Relaxed structures from a DFT study of these cases:
- B on Si's site with added H near the interface of HfO2/SiO2 on Si0.75Ge0.25(001) strained to Si
- B on Si's site near the interface of HfO2/SiO2 on Si0.75Ge0.25(001) strained to Si

They can include metastable forms and reference structures, such as a clean host or a free molecule. Learned potentials proposed many of the starting structures, and made any amorphous part.

A periodic cell (BGe22H4Hf33O130Si99, net moment 1 μB), relaxed in r2SCAN:
289
Lattice="10.8885 0 0 0 10.8885 0 1.0626 -0.3853 38.1647" pbc="T T T"
O 2.849 2.741 0.086
O 8.318 8.111 0.137
Si 4.052 3.841 0.233
Si 9.481 9.249 0.212
Si 1.597 1.727 0.331
Si 2.003 7.035 0.3
Si 4.078 9.365 0.293
Si 7.209 6.959 0.411
Si 7.506 1.779 0.492
Si 9.147 3.546 0.495
Ge 2.83 0.032 1.548
Si 0.249 8.113 1.509
Si 8.516 0.027 1.645
Si 5.681 2.748 1.617
Si 3.072 5.482 1.648
Ge 5.594 8.154 1.644
Ge 8.307 5.364 1.74
Ge 0.072 2.728 1.774
Si 4.299 1.347 2.946
Ge 1.563 4.183 3.008
Si 9.814 6.761 2.971
Si 1.527 9.495 2.979
Ge 7.026 9.586 2.983
Si 6.923 4.062 3.142
Si 4.342 6.777 3.122
Si 9.772 1.265 3.184
Si 5.616 0.012 4.385
Ge 2.937 2.706 4.368
Si 8.352 2.684 4.438
Si 0.206 5.478 4.446
Ge 8.408 8.128 4.36
Si 2.917 8.171 4.38
Si 5.659 5.439 4.524
Si 0.264 10.813 4.479
Si 1.595 1.335 5.816
Si 6.981 1.337 5.764
Si 4.267 4.072 5.795
Si 9.741 4.064 5.793
Si 1.572 6.823 5.767
Si 7.051 6.793 5.838
Si 4.29 9.517 5.782
Si 9.748 9.487 5.784
Ge 8.36 -0.032 7.144
Si 2.971 0.009 7.184
Si 0.217 2.7 7.173
Ge 5.617 2.683 7.159
Ge 2.913 5.448 7.17
Si 8.423 5.44 7.193
Ge 11.076 8.117 7.185
Si 5.658 8.154 7.175
Si 9.742 1.332 8.533
Si 4.301 1.334 8.606
Si 1.558 4.07 8.56
Ge 7.001 4.087 8.555
Si 4.313 6.785 8.564
Si 9.746 6.765 8.625
Ge 1.575 9.531 8.564
Si 7.016 9.49 8.563
Si 5.694 -0.031 9.938
Si 11.038 -0.033 9.93
Si 2.957 2.762 9.922
Ge 8.361 2.658 9.956
Si 5.631 5.433 9.962
Si 11.134 5.419 9.978
Ge 2.958 8.134 9.987
Si 8.365 8.147 9.955
Si 1.558 1.36 11.148
Si 9.72 4.073 11.271
Si 6.984 6.798 11.299
Si 4.378 9.512 11.312
Si 7.011 1.278 11.389
Si 4.316 4.08 11.386
Si 1.595 6.762 11.403
Si 9.7 9.499 11.371
Ge 2.959 0.063 12.527
Ge 11.062 2.635 12.557
Si 5.674 2.667 12.748
Ge 8.331 5.42 12.678
Si 11.072 8.129 12.727
Si 8.341 -0.067 12.819
Si 3.04 5.503 12.803
Ge 5.679 8.138 12.786
Ge 1.555 4.05 13.907
Si 1.633 9.557 13.892
Si 4.286 1.305 14.084
Si 9.77 1.293 14.071
Si 7.022 4.022 14.088
Si 9.679 6.791 14.108
Si 4.34 6.863 14.322
Ge 7.014 9.493 14.365
Si 2.642 2.483 15.243
Si 10.899 5.182 15.25
Si 0.549 0.162 15.313
Si 8.698 2.939 15.341
Si 3.243 8.744 15.384
Si 5.04 10.401 15.422
Si 8.146 7.761 15.646
O 1.583 1.347 15.766
O 9.812 4.06 15.825
B 5.639 6.235 15.829
O 6.911 6.716 15.957
H 0.784 5.805 16.344
O 3.079 3.292 16.58
O 8.154 2.174 16.681
O 11.158 10.24 16.714
H 5.296 -0.048 16.825
O 5.054 5.614 16.889
O 2.45 8.651 16.856
O 8.832 8.022 17.124
Si 1.245 9.371 17.699
O 6.487 3.682 17.934
Si 7.821 2.777 18.149
Si 2.608 3.399 18.122
O 1.074 3.981 18.234
Si 5.316 4.757 18.238
O 10.031 5.908 18.163
Si 9.75 7.49 18.363
O 11.17 8.267 18.388
O 9.214 3.478 18.652
O 2.702 1.933 18.778
O 3.844 4.269 18.753
Si 10.502 4.488 18.807
O 1.924 10.294 18.844
O 7.333 1.627 19.159
O 5.947 5.628 19.45
Si 2.054 0.783 19.695
O 8.964 7.733 19.791
O 0.559 1.322 20.061
O 6.637 10.132 20.136
Si 7.489 0.619 20.404
O 10.724 4.737 20.38
O 9.094 0.34 20.532
O 2.91 0.576 21.045
Si 6.374 5.227 20.962
Si 10.357 1.074 21.201
O 7.818 4.569 21.231
Si 9.177 8.012 21.379
Hf 5.985 8.844 21.463
O 5.271 4.19 21.584
O 6.368 6.696 21.673
O 10.355 8.975 21.709
O 7.065 1.242 21.825
O 3.236 5.781 21.814
Hf 9.703 4.493 21.985
O 4.139 8.255 22.044
O 10.003 2.449 22.061
O 9.309 6.61 22.247
O 7.841 8.607 22.206
O 2.847 3.159 22.321
Si 3.877 4.39 22.345
O 1.537 7.723 22.295
O 10.977 0.296 22.486
Si 2.999 7.208 22.522
O 5.371 10.306 22.737
Hf 3.14 1.05 22.95
O 11.278 4.836 23.3
Hf 0.669 9.254 23.267
O 2.558 9.975 23.448
Hf 7.562 6.66 23.493
Hf 6.564 0.868 23.707
O 4.891 1.981 23.754
O 1.566 1.827 23.87
O 3.822 4.626 24.002
O 6.454 5.028 23.973
Hf 10.412 1.555 24.112
O 8.843 4.882 24.108
O 8.39 2.001 24.173
O 3.327 7.228 24.198
O 5.863 7.633 24.208
Hf 1.83 3.842 24.323
Hf 4.419 9.209 24.282
O 11.445 7.845 24.804
Hf 10.412 6.05 24.887
O 8.712 7.469 24.948
O 10.621 10.617 24.888
Hf 5.023 5.938 25.141
O 6.205 10.158 25.052
O 3.701 0.349 25.213
Hf 7.487 3.626 25.17
O 10.987 3.087 25.41
O 1.363 5.495 25.619
O 6.566 1.682 25.715
Hf 4.529 2.209 25.889
O 2.701 3.021 26.045
O 5.57 4.025 26.082
Hf 2.137 7.329 26.159
O 3.699 8.783 26.184
O 6.687 6.275 26.481
O 3.74 6.036 26.662
O 8.588 9.777 26.683
O 9.776 6.004 26.764
Hf 6.801 -0.242 26.919
Hf 8.282 7.593 26.944
Hf 10.507 10.43 26.941
O 1.443 0.784 27.003
O 1.262 9.125 27.023
O 7.981 3.762 27.064
Hf 3.005 10.48 27.062
O 9.912 1.463 27.186
Hf 0.923 2.723 27.306
O 4.679 0.885 27.511
O 6.482 8.815 27.715
Hf 6.494 4.917 28.049
O 1.924 6.908 28.223
O 9.953 7.947 28.185
O 7.256 1.133 28.351
O 10.377 3.918 28.357
Hf 8.863 2.499 28.535
O 2.23 3.792 28.469
O 4.893 3.658 28.6
Hf 3.356 5.478 28.644
O 8.007 6.172 28.707
Hf 9.939 5.858 28.908
O 5.205 6.385 29.002
O 2.755 9.722 29.022
O 10.607 10.338 29.027
Hf 0.815 8.514 29.134
Hf 5.587 1.879 29.362
O 0.912 1.87 29.503
Hf 5.753 8.323 29.547
O 7.285 3.47 29.562
O 5.397 10.477 29.815
O 3.717 1.503 30.052
O 11.055 6.936 30.271
O 9.265 1.88 30.428
Hf 2.347 2.968 30.351
O 2.893 5.11 30.532
O 7.367 8.193 30.527
Hf 10.888 0.49 30.739
Hf 3.594 10.357 30.675
O 9.525 4.661 30.895
O 4.389 8.463 31.045
O 0.903 9.358 31.043
O 5.84 2.499 31.396
Hf 7.917 3.239 31.552
O 1.935 0.85 31.756
O 1.045 3.684 31.806
Si 10.565 4.496 32.112
Si 7.697 8.398 32.095
O 3.493 3.377 32.223
O 7.062 4.924 32.229
Hf 11.15 7.864 32.299
O 9.869 0.088 32.429
O 2.379 7.207 32.417
O 9.158 7.839 32.362
O 7.448 9.948 32.46
Hf 2.501 5.178 32.612
Si 4.82 2.595 32.671
O 7.795 1.7 32.786
O 11.221 5.807 32.778
O 6.487 7.586 32.915
O 3.199 9.83 32.855
O 4.248 1.111 33.038
Si 8.396 0.239 33.073
Si 2.735 0.468 33.144
O 4.711 5.937 33.093
Hf 4.04 7.944 33.119
O 9.747 3.575 33.212
Si 6.361 5.932 33.245
O 5.428 3.309 34.007
O 11.185 8.707 34.096
O 1.912 0.769 34.463
O 2.428 5.173 34.573
O 8.252 0.048 34.696
O 7.171 5.827 34.659
Si 9.968 3.418 34.874
O 3.403 7.587 34.975
O 11.496 2.871 35.213
O 8.778 2.487 35.414
O 9.625 4.896 35.417
O 9.247 7.451 35.401
O 3.477 2.527 35.485
Si 5.104 2.78 35.533
Si 10.747 8.116 35.525
Si 1.944 1.948 35.587
Si 8.476 6.042 35.616
Si 2.428 6.421 35.599
Si 7.796 1.219 35.711
O 6.184 1.546 35.662
O 11.809 6.95 35.881
O 5.441 3.767 36.791
O 10.81 9.185 36.78
O 1.851 1.252 37.048
O 2.838 5.841 37.066
O 7.864 5.958 37.119
O 8.119 0.747 37.212
H 10.707 3.598 37.342
H 5.799 9.551 37.253
O 4.027 7.881 37.979

A periodic cell (BGe22H4Hf33O130Si99, charge -1), relaxed in r2SCAN:
289
Lattice="10.8885 0 0 0 10.8885 0 1.0626 -0.3853 38.1647" pbc="T T T"
O 2.852 2.731 0.071
O 8.322 8.102 0.121
Si 4.054 3.832 0.236
Si 9.482 9.243 0.214
Si 1.6 1.72 0.335
Si 2.002 7.03 0.306
Si 4.075 9.359 0.296
Si 7.21 6.954 0.411
Si 7.504 1.773 0.501
Si 9.145 3.54 0.499
Si 0.248 8.108 1.515
Ge 2.83 0.026 1.555
Si 8.515 0.018 1.648
Si 5.68 2.743 1.625
Si 3.073 5.474 1.649
Ge 5.595 8.15 1.643
Ge 8.306 5.36 1.743
Ge 0.074 2.724 1.773
Si 4.297 1.341 2.955
Ge 1.564 4.175 3.012
Si 9.811 6.756 2.978
Si 1.526 9.49 2.988
Ge 7.025 9.578 2.988
Si 4.345 6.77 3.122
Si 9.773 1.26 3.184
Si 6.923 4.061 3.151
Si 5.617 0.005 4.391
Ge 2.935 2.699 4.378
Si 8.354 2.679 4.442
Si 0.207 5.471 4.449
Ge 8.404 8.12 4.369
Si 2.921 8.161 4.382
Si 5.659 5.44 4.536
Si 0.26 10.811 4.487
Si 1.592 1.33 5.83
Si 6.983 1.331 5.768
Si 4.265 4.067 5.801
Si 9.745 4.057 5.8
Si 1.576 6.815 5.768
Si 4.291 9.506 5.787
Si 9.742 9.483 5.789
Si 7.049 6.793 5.86
Si 2.969 -0.006 7.188
Ge 8.356 -0.038 7.156
Si 0.215 2.697 7.192
Ge 5.618 2.677 7.16
Ge 2.912 5.44 7.178
Si 8.428 5.43 7.202
Ge 11.077 8.113 7.176
Si 5.658 8.161 7.202
Si 9.737 1.323 8.549
Si 4.304 1.319 8.6
Si 1.559 4.068 8.582
Ge 7.006 4.072 8.56
Si 4.311 6.777 8.574
Si 9.757 6.764 8.621
Ge 1.562 9.524 8.567
Si 7.01 9.509 8.602
Si 11.032 -0.043 9.945
Si 2.968 2.735 9.916
Si 5.687 0.001 9.989
Ge 8.348 2.633 9.974
Si 5.64 5.424 9.959
Si 11.136 5.429 9.994
Ge 2.938 8.123 9.985
Si 8.382 8.144 9.952
Si 1.567 1.344 11.156
Si 9.708 4.072 11.257
Si 7.008 6.79 11.282
Si 4.348 9.505 11.306
Si 4.343 4.037 11.368
Si 1.603 6.76 11.438
Si 9.693 9.491 11.397
Si 6.996 1.309 11.48
Ge 11.058 2.639 12.527
Ge 2.947 0.045 12.553
Ge 8.337 5.401 12.667
Ge 5.659 8.112 12.721
Si 3.096 5.46 12.758
Si 11.057 8.122 12.77
Si 8.296 -0.12 12.866
Si 5.719 2.767 12.866
Ge 1.554 4.069 13.87
Si 1.571 9.599 13.946
Si 9.71 1.343 14.023
Si 4.289 1.317 14.079
Si 9.612 6.797 14.12
Si 6.981 4.263 14.305
Si 4.619 6.604 14.258
Ge 6.946 9.362 14.399
Si 2.62 2.483 15.197
Si 10.902 5.212 15.222
Si 0.452 0.256 15.283
Si 8.701 2.997 15.314
O 3.629 7.397 15.33
B 6.154 5.856 15.48
Si 5.027 10.438 15.461
Si 7.809 7.364 15.605
Si 3.107 8.917 15.57
O 1.546 1.382 15.764
O 9.869 4.059 15.833
H 0.793 5.842 16.31
O 3.113 3.29 16.519
O 8.22 2.179 16.662
O 10.945 10.413 16.705
H 5.382 0.063 16.818
O 5.554 5.613 16.773
O 2.263 8.893 16.988
O 8.454 7.653 17.157
Si 0.967 9.534 17.728
Si 2.706 3.453 18.065
O 6.608 3.631 18.074
Si 5.492 4.798 18.135
Si 7.938 2.725 18.152
O 1.179 4.043 18.24
O 10.076 5.886 18.223
Si 9.553 7.415 18.329
O 10.85 8.39 18.284
O 3.971 4.35 18.591
O 9.337 3.41 18.671
O 2.758 1.995 18.778
Si 10.589 4.467 18.818
O 1.599 10.43 18.929
O 7.459 1.531 19.122
O 6.008 5.669 19.421
Si 2.009 0.907 19.697
O 8.866 7.662 19.826
O 6.725 10.081 20.14
O 0.595 1.585 20.154
Si 7.576 0.57 20.393
O 10.783 4.695 20.406
O 9.187 0.326 20.549
Si 6.391 5.221 20.923
O 2.9 0.599 21.014
Si 10.395 1.131 21.228
O 7.833 4.565 21.229
Si 9.16 7.984 21.386
Hf 6.012 8.805 21.439
O 5.276 4.189 21.549
O 6.37 6.67 21.685
O 10.334 8.959 21.711
O 7.125 1.198 21.811
O 3.236 5.77 21.809
Hf 9.717 4.495 21.974
O 9.976 2.45 22.142
O 4.157 8.241 22.062
O 7.837 8.576 22.245
O 2.852 3.156 22.309
Si 3.889 4.38 22.325
O 9.323 6.595 22.277
O 1.549 7.725 22.273
O 11.037 0.306 22.474
Si 3.004 7.197 22.516
O 5.4 10.274 22.713
Hf 3.128 1.046 22.918
Hf 0.674 9.249 23.243
O 11.287 4.84 23.308
O 2.57 9.97 23.43
Hf 7.558 6.629 23.498
Hf 6.574 0.845 23.681
O 4.894 1.951 23.723
O 1.579 1.832 23.88
O 3.836 4.606 23.989
O 6.453 4.995 23.98
Hf 10.42 1.549 24.124
O 8.845 4.862 24.126
O 8.393 1.966 24.202
O 3.321 7.208 24.194
O 5.862 7.602 24.225
Hf 1.839 3.842 24.317
Hf 4.429 9.19 24.256
O 11.452 7.837 24.788
Hf 10.413 6.044 24.881
O 10.626 10.597 24.878
O 8.709 7.454 24.954
O 6.208 10.141 25.037
Hf 5.023 5.915 25.143
O 3.702 0.336 25.211
Hf 7.49 3.602 25.173
O 10.992 3.082 25.413
O 1.363 5.488 25.623
O 6.554 1.662 25.705
Hf 4.525 2.189 25.862
O 2.705 3.02 26.047
O 5.57 4.004 26.096
Hf 2.139 7.323 26.148
O 3.699 8.774 26.168
O 6.689 6.259 26.487
O 3.741 6.026 26.661
O 8.59 9.767 26.677
O 9.781 5.998 26.767
Hf 6.804 -0.249 26.901
Hf 8.282 7.579 26.941
Hf 10.51 10.417 26.93
O 1.445 0.774 26.996
O 1.263 9.115 27.017
Hf 3.009 10.469 27.049
O 7.982 3.748 27.067
O 9.914 1.45 27.176
Hf 0.931 2.716 27.301
O 4.672 0.887 27.507
O 6.477 8.813 27.709
Hf 6.495 4.905 28.052
O 1.929 6.904 28.22
O 9.953 7.941 28.184
O 7.254 1.122 28.342
O 10.378 3.905 28.354
Hf 8.866 2.484 28.528
O 2.229 3.79 28.468
O 4.891 3.664 28.626
Hf 3.361 5.475 28.643
O 8.011 6.158 28.711
Hf 9.944 5.847 28.902
O 5.208 6.386 29.001
O 2.759 9.713 29.015
O 10.612 10.332 29.021
Hf 0.818 8.505 29.127
Hf 5.586 1.87 29.357
O 0.918 1.862 29.501
Hf 5.751 8.324 29.541
O 7.29 3.454 29.56
O 5.396 10.476 29.816
O 3.717 1.497 30.051
Hf 2.352 2.966 30.347
O 11.059 6.926 30.267
O 9.269 1.866 30.423
O 2.889 5.109 30.532
O 7.368 8.195 30.519
Hf 10.892 0.481 30.733
Hf 3.589 10.351 30.672
O 9.53 4.649 30.894
O 4.389 8.46 31.042
O 0.91 9.349 31.037
O 5.844 2.487 31.394
Hf 7.921 3.228 31.548
O 1.937 0.84 31.754
O 1.049 3.673 31.806
Si 10.569 4.486 32.112
Si 7.701 8.391 32.088
O 3.499 3.372 32.217
O 7.063 4.914 32.223
O 9.162 7.829 32.349
Hf 11.155 7.856 32.296
O 9.874 0.078 32.425
O 2.382 7.2 32.416
O 7.454 9.939 32.461
Hf 2.505 5.17 32.612
Si 4.824 2.587 32.669
O 7.801 1.69 32.78
O 11.225 5.799 32.774
O 6.492 7.576 32.906
O 3.201 9.822 32.855
O 4.249 1.104 33.035
Si 8.402 0.23 33.074
Si 2.737 0.461 33.144
O 4.715 5.93 33.088
Hf 4.042 7.937 33.117
O 9.751 3.566 33.211
Si 6.365 5.923 33.24
O 5.431 3.302 34.004
O 11.182 8.702 34.089
O 1.912 0.763 34.46
O 2.436 5.169 34.572
O 8.259 0.042 34.696
O 7.176 5.821 34.652
Si 9.971 3.412 34.876
O 3.407 7.581 34.971
O 11.5 2.865 35.208
O 8.779 2.481 35.408
O 9.628 4.892 35.411
O 9.248 7.445 35.391
O 3.479 2.52 35.475
Si 5.107 2.773 35.533
Si 10.748 8.113 35.523
Si 1.948 1.939 35.589
Si 8.478 6.037 35.616
Si 2.432 6.416 35.601
Si 7.799 1.213 35.713
O 6.186 1.537 35.652
O 11.81 6.944 35.865
O 5.445 3.758 36.788
O 10.814 9.178 36.776
O 1.856 1.242 37.045
O 2.836 5.838 37.067
O 7.865 5.954 37.114
O 8.119 0.745 37.213
H 10.695 3.583 37.338
H 5.79 9.546 37.252
O 4.025 7.875 37.975

A periodic cell (BGe22H4Hf33O130Si99, charge -1), relaxed in r2SCAN:
289
Lattice="10.8885 0 0 0 10.8885 0 1.0626 -0.3853 38.1647" pbc="T T T"
O 2.853 2.745 0.078
O 8.321 8.114 0.125
Si 4.058 3.842 0.239
Si 9.485 9.25 0.216
Si 1.604 1.729 0.342
Si 2.007 7.039 0.309
Si 4.077 9.37 0.302
Si 7.213 6.962 0.416
Si 7.509 1.782 0.505
Si 9.149 3.551 0.504
Si 0.251 8.118 1.517
Ge 2.833 0.037 1.562
Si 5.683 2.753 1.627
Ge 5.597 8.16 1.649
Si 8.52 0.029 1.652
Si 3.077 5.486 1.655
Ge 0.077 2.734 1.78
Ge 8.309 5.371 1.75
Si 4.3 1.357 2.961
Ge 1.565 4.19 3.018
Si 9.814 6.77 2.983
Si 1.526 9.502 2.993
Ge 7.028 9.592 2.993
Si 4.343 6.785 3.131
Si 9.773 1.273 3.193
Si 6.922 4.073 3.155
Si 5.619 0.021 4.397
Ge 2.939 2.716 4.384
Si 8.352 2.694 4.449
Ge 8.409 8.138 4.375
Si 2.918 8.179 4.393
Si 0.208 5.488 4.456
Si 5.657 5.452 4.54
Si 0.263 10.824 4.493
Si 1.593 1.348 5.832
Si 6.98 1.349 5.779
Si 4.263 4.085 5.814
Si 9.74 4.077 5.806
Si 1.572 6.833 5.781
Si 4.291 9.529 5.795
Si 9.746 9.5 5.802
Si 7.048 6.811 5.856
Si 2.972 0.023 7.197
Ge 8.358 -0.017 7.164
Si 0.215 2.715 7.19
Ge 5.618 2.697 7.176
Ge 2.908 5.46 7.192
Si 8.418 5.452 7.206
Ge 11.074 8.127 7.198
Si 5.66 8.177 7.198
Si 4.299 1.35 8.623
Si 9.737 1.352 8.554
Si 1.547 4.086 8.588
Ge 7.002 4.101 8.575
Si 4.319 6.798 8.578
Si 9.736 6.779 8.638
Ge 1.575 9.544 8.573
Si 7.011 9.52 8.598
Si 11.038 -0.019 9.937
Si 2.96 2.779 9.941
Si 5.695 0.011 9.98
Ge 8.36 2.676 9.983
Si 5.634 5.449 9.982
Si 11.107 5.43 10.001
Ge 2.962 8.149 9.992
Si 8.361 8.161 9.975
Si 1.557 1.374 11.157
Si 9.69 4.1 11.322
Si 6.988 6.809 11.327
Si 4.381 9.524 11.326
Si 6.998 1.337 11.449
Si 4.32 4.095 11.411
Si 1.588 6.776 11.393
Si 9.698 9.522 11.382
Ge 2.96 0.075 12.53
Ge 11.057 2.643 12.564
Ge 8.291 5.421 12.746
Si 11.089 8.154 12.717
Si 8.336 -0.051 12.831
Si 5.7 2.759 12.837
Si 3.043 5.541 12.79
Ge 5.661 8.136 12.801
Ge 1.572 4.061 13.893
Si 1.657 9.558 13.905
Si 4.297 1.312 14.079
Si 9.749 1.324 14.085
Si 9.71 6.818 14.093
Si 6.874 4.224 14.314
Si 4.397 6.788 14.348
Ge 7.022 9.485 14.376
Si 2.642 2.473 15.224
Si 10.911 5.193 15.234
Si 0.538 0.165 15.299
Si 8.66 3 15.313
Si 3.282 8.693 15.368
Si 5.037 10.391 15.411
B 5.879 5.813 15.57
Si 8.165 7.733 15.64
O 1.57 1.353 15.757
O 9.819 4.082 15.817
O 6.985 6.667 15.901
H 0.793 5.809 16.337
O 3.094 3.266 16.567
O 8.193 2.182 16.667
O 11.169 10.235 16.71
H 5.28 -0.054 16.817
O 5.197 5.4 16.761
O 2.462 8.626 16.841
O 8.849 8.002 17.131
Si 1.263 9.354 17.67
Si 2.652 3.393 18.107
O 6.535 3.58 18.084
Si 7.894 2.716 18.156
O 1.12 3.975 18.242
Si 5.373 4.707 18.178
O 10.06 5.889 18.187
Si 9.774 7.475 18.354
O 11.19 8.261 18.39
O 9.279 3.431 18.672
O 3.887 4.262 18.729
O 2.739 1.93 18.784
Si 10.547 4.466 18.803
O 1.952 10.277 18.822
O 7.473 1.504 19.128
O 5.965 5.624 19.405
Si 2.084 0.763 19.664
O 9.002 7.712 19.803
O 0.586 1.294 20.046
O 6.687 10.064 20.136
Si 7.553 0.541 20.399
O 10.764 4.707 20.386
O 9.148 0.241 20.597
Si 6.388 5.192 20.904
O 2.933 0.545 21.025
Si 10.409 1.025 21.201
O 7.835 4.541 21.212
Si 9.198 7.97 21.387
Hf 6.01 8.779 21.441
O 5.29 4.159 21.554
O 6.379 6.645 21.66
O 7.095 1.193 21.802
O 3.247 5.743 21.814
O 10.355 8.941 21.768
Hf 9.719 4.448 21.959
O 10.032 2.398 22.06
O 4.161 8.214 22.061
O 7.852 8.546 22.214
O 2.865 3.124 22.307
Si 3.901 4.35 22.323
O 9.335 6.562 22.251
O 1.557 7.689 22.302
O 11.071 0.271 22.481
Si 3.017 7.167 22.525
O 5.411 10.248 22.724
Hf 3.152 1.015 22.921
O 11.292 4.791 23.297
Hf 0.702 9.223 23.279
O 2.597 9.941 23.448
Hf 7.575 6.599 23.474
Hf 6.587 0.824 23.679
O 4.909 1.928 23.73
O 1.603 1.802 23.883
O 3.851 4.577 23.988
O 6.47 4.973 23.977
Hf 10.444 1.527 24.097
O 8.859 4.836 24.107
O 8.416 1.956 24.167
O 3.343 7.18 24.203
O 5.881 7.577 24.208
Hf 1.855 3.813 24.314
Hf 4.45 9.164 24.268
O 11.462 7.812 24.813
Hf 10.429 6.014 24.871
O 8.721 7.423 24.936
O 10.644 10.59 24.884
O 6.228 10.119 25.043
Hf 5.04 5.892 25.139
O 3.725 0.313 25.222
Hf 7.51 3.58 25.167
O 11.007 3.049 25.409
O 1.379 5.461 25.612
O 6.583 1.644 25.698
Hf 4.544 2.169 25.865
O 2.723 2.995 26.047
O 5.591 3.983 26.093
Hf 2.157 7.294 26.158
O 3.718 8.746 26.178
O 6.7 6.245 26.485
O 3.758 5.996 26.662
O 8.613 9.744 26.673
O 9.793 5.974 26.755
Hf 6.83 -0.267 26.902
Hf 8.302 7.556 26.928
Hf 10.531 10.4 26.936
O 1.466 0.753 27.006
O 1.285 9.097 27.022
O 8 3.73 27.063
Hf 3.031 10.447 27.055
O 9.933 1.43 27.191
Hf 0.946 2.693 27.3
O 4.696 0.872 27.511
O 6.498 8.799 27.712
Hf 6.513 4.889 28.047
O 1.943 6.878 28.223
O 9.977 7.917 28.174
O 7.272 1.108 28.344
O 10.397 3.89 28.353
Hf 8.883 2.471 28.532
O 2.246 3.765 28.471
O 4.908 3.65 28.623
Hf 3.381 5.449 28.647
O 8.03 6.142 28.703
Hf 9.963 5.832 28.898
O 5.226 6.369 29.002
O 2.779 9.691 29.023
O 10.625 10.309 29.026
Hf 0.836 8.487 29.13
Hf 5.602 1.854 29.358
O 0.928 1.843 29.507
Hf 5.768 8.307 29.542
O 7.304 3.441 29.56
O 5.414 10.463 29.821
O 3.732 1.482 30.052
O 11.071 6.912 30.268
O 9.282 1.851 30.427
Hf 2.362 2.946 30.352
O 2.902 5.09 30.534
O 7.384 8.179 30.522
Hf 10.904 0.464 30.738
Hf 3.608 10.337 30.677
O 9.544 4.635 30.893
O 4.409 8.446 31.046
O 0.923 9.334 31.041
O 5.856 2.477 31.396
Hf 7.933 3.216 31.55
O 1.951 0.827 31.758
O 1.061 3.659 31.811
Si 10.581 4.474 32.112
Si 7.714 8.377 32.092
O 3.509 3.357 32.223
O 7.078 4.901 32.227
Hf 11.168 7.843 32.299
O 9.886 0.066 32.432
O 2.396 7.186 32.416
O 9.175 7.815 32.354
O 7.468 9.925 32.466
Hf 2.517 5.156 32.616
Si 4.837 2.575 32.672
O 7.812 1.677 32.782
O 11.238 5.786 32.775
O 6.505 7.563 32.91
O 3.214 9.81 32.858
O 4.263 1.091 33.038
Si 8.414 0.219 33.079
Si 2.751 0.449 33.148
O 4.728 5.917 33.092
Hf 4.056 7.924 33.118
O 9.76 3.559 33.213
Si 6.378 5.91 33.244
O 5.443 3.292 34.006
O 11.194 8.693 34.09
O 1.926 0.754 34.465
O 2.446 5.163 34.576
O 8.266 0.035 34.702
O 7.187 5.81 34.658
Si 9.981 3.406 34.878
O 3.419 7.574 34.972
O 11.51 2.857 35.209
O 8.787 2.476 35.408
O 9.638 4.885 35.415
O 9.259 7.439 35.393
O 3.489 2.514 35.477
Si 5.117 2.769 35.537
Si 10.758 8.108 35.525
Si 1.958 1.933 35.591
Si 8.489 6.031 35.621
Si 2.442 6.412 35.604
Si 7.808 1.208 35.718
O 6.195 1.533 35.659
O 11.821 6.939 35.87
O 5.452 3.759 36.789
O 10.822 9.176 36.776
O 1.863 1.243 37.051
O 2.848 5.841 37.072
O 7.875 5.955 37.12
O 8.13 0.746 37.219
H 10.701 3.594 37.344
H 5.792 9.558 37.259
O 4.027 7.887 37.979
